At the BEEF-vdW level, the (0 1 0) face of GaAgCa2N [P2_1/m] (film thickness 7.2 Å) shows an E_vac − E_F of 3.06 eV.
According to r2SCAN meta-GGA, the (1 0 0) face of FeRu3Sc4 [I4/mmm] (film thickness 11.2 Å) has an E_vac − E_F of 4.00 eV.